First-principles data

Zr2TaSe2S3Te (space group Cm)
functional: vdW-DF3-opt1
E_f: -1.28 eV/atom

Tl2LiAgI2Cl2 (space group Pmm2)
functional: MACE-MPA-0 (machine-learned potential)
E_f: -0.96 eV/atom

As5P (space group Aem2), freestanding sheet, 1 layer
functional: DFT-LDA
E_f: 0.18 eV/atom

Zr2Pt2GaBi (space group I-42d)
functional: DFT (PBEsol)
E_f: -0.88 eV/atom